DFT results

[LAK on r²SCAN geometries] amorphous phase of InGaZnO4 (3 K/ps quench), In atom (bonded to 4 O; to 5 O without the defect; 2.27 Å from the defect) at an O vacancy (charge +2; the missing O was bonded to 2 In, 1 Ga and 1 Zn; nearest metals In at 2.3 Å, Zn at 2.4 Å, In at 2.4 Å, Ga at 2.7 Å and Zn at 3.2 Å) (remark: such values missed their lab check, which had only other elements; a learned potential made the glass): quadrupole coupling constant C_Q of ¹¹⁵In = 366 MHz